Calculated properties

Compound & Space group & System & Functional & Remark & Result \\
\hline
Rh2Co3Ni & C2/m & - & DFT (r2SCAN) & - & net moment 1.38 μB per atom \\
Au4Ag2Li2Cd & C2/m & - & HISS & - & calculated band gap 0.00 eV \\
CsLi3Nb4S12 & #204 & - & MACE-MPA-0 (machine-learned potential) & - & Poisson's ratio (Hill average) 0.305; longitudinal speed of sound in a polycrystal 4.989 km/s; transverse speed of sound in a polycrystal 2.641 km/s; elastic Debye temperature 320.3 K \\
MnFe2Ni3 & #12 & - & PBEsol+DMFT & - & largest lasting moment of a d shell in the paramagnet 3.371 μB; largest instantaneous moment of a d shell 3.571 μB \\
Rh3P2 & C222 & S substituting for P, 1 in 12 & DFT (r2SCAN) & - & lattice constant a 4.737 Å; lattice constant b 4.739 Å; lattice constant c 6.197 Å; mean distance from the doped site to its 7 nearest neighbours 2.436 Å; change in volume per atom 0.171 % \\
BaYIn2 & P4/mmm & Sr substituting for Ba, 1 in 8 & DFT (PBEsol) & - & density of states within about 0.4 eV of the Fermi level 0.662 states/eV per atom \\
Ti3Nb3Al10 & Cmmm & neutral Ti-on-Al antisite (next to 8 Al and 4 Nb), 32-atom cell, from the pure elements & rMS-RPBEl & doubtful: it includes the strain energy of another functional's geometry & defect formation energy 0.08 eV \\
Ca2Ir3AuGe4 & #115 & v_Ca⁰ center, relative to the pure elements, supercell of 40 atoms & PET-MAD-S 1.6 (machine-learned potential) & - & defect formation energy 3.56 eV \\
ZnIn2SnSb4(100) slab & #121 & film 16.0 angstroms in thickness & MS0 & - & ionization potential 4.96 eV \\
Ag2HgGeS4 & I-4 & - & DFT (r2SCAN) & - & energy of formation -0.30 eV per atom \\
TaRhSi(100) slab & #62 & film 9.5 angstroms in thickness & DFT-LDA & - & calculated band gap 0.00 eV \\
SrMgAg2Ga2(10-10) slab & #164 & film 11.6 angstroms in thickness & PET-OMat-S (machine-learned potential) & - & surface energy 0.86 J/m² \\
KHBr2(11-20) slab & #194 & film 7.7 angstroms in thickness & DFT (PBEsol) & - & surface energy 0.11 J/m² \\
SnSi6C4Ge3 & #1 & In_Si center (site 1 of 6), sublattice concentration 1/18 & DFT (r2SCAN) & - & substitution energy -1.27 eV \\
HfGeO4 & #88 & - & RS-DDH & - & calculated widest gap near the Fermi level 6.779 eV; calculated gap between filled and empty levels 6.779 eV \\
TiFe2In & #123 & - & DFT-LDA & - & density of states within about 0.2 eV of the Fermi level 1.137 states/eV per atom; mean Fermi velocity 1.717 10⁵ m/s; spin polarisation near the Fermi level -59.47 %; largest spin moment on one atom 0.407 μB \\
HfSn4S9Se & #8 & two-dimensional structure, N = 2 layers & HSE06+D3(BJ) & - & electron affinity 5.40 eV \\
Ag4Cu3Pd3 & #65 & - & DFT (r2SCAN) & - & volume 14.9 Å³ per atom \\
Sc2IrCoGa4 & Amm2 & (010) surface, 4.1 Å film & HISS & doubtful: it includes the strain energy of another functional's geometry & surface energy 1.82 J/m² \\
Ga2BN2As & Imm2 & - & DFT (r2SCAN) & doubtful & hole mass (harmonic mean over directions) 0.266 m_e \\
RuRhPtAl3 & Amm2 & (010) surface, 8.3 Å film & r2SCAN+SOC & - & density of states within about 0.2 eV of the Fermi level 0.387 states/eV per atom \\
SrRhCoO6 & P312 & neutral Rh interstitial, 27-atom cell, from the pure elements & optB88-vdW & doubtful: it includes the strain energy of another functional's geometry & defect formation energy -2.04 eV \\
GaAl7N4P4 & Cm & neutral P vacancy (site 4 of 4), 48-atom cell, from the pure elements & DFT (PBEsol) & - & defect formation energy 1.39 eV \\
TiVW4N6 & #6 & Va_N⁰ center (site 1 of 6), supercell of 24 atoms & DFT (r2SCAN) & - & density of states within about 0.4 eV of the Fermi level 0.313 states/eV per atom \\
Fr2MoOCl5 & I4mm & (100) surface, 10.9 Å film & HSEsol & - & electron affinity 4.22 eV \\
Sr3CaZn2 & P4/mmm & neutral N interstitial, 24-atom cell & DFT (PBEsol) & - & density of states within about 0.4 eV of the Fermi level 0.770 states/eV per atom \\
MgHfIr2 & #225 & - & PET-OMat-S (machine-learned potential) & - & energy of formation -0.82 eV per atom \\
Mn2Cr6Co & #71 & - & MACE-MPA-0 (machine-learned potential) & - & elastic Debye temperature 502.4 K \\
YAgOSe(11-20) slab & #166 & film 5.9 angstroms in thickness & DFT-LDA & doubtful: the cells may differ in a second way, such as a distortion that only some of them made, so their differences needn't come from the stated change & electron affinity 3.58 eV \\
MgCo2P2 & #139 & - & hybrid DFT (HSE06) & - & density of states within about 0.4 eV of the Fermi level 0.358 states/eV per atom \\
Ba4In2O & #141 & - & SevenNet-0 (machine-learned potential) & doubtful: it relaxed to a cell whose proportions differ from the given one's by over 8%; without LO-TO splitting & top optical phonon 206 cm⁻¹ \\
VPd14Ga & #123 & - & hybrid DFT (HSE06) & - & density of states within about 0.4 eV of the Fermi level 0.715 states/eV per atom \\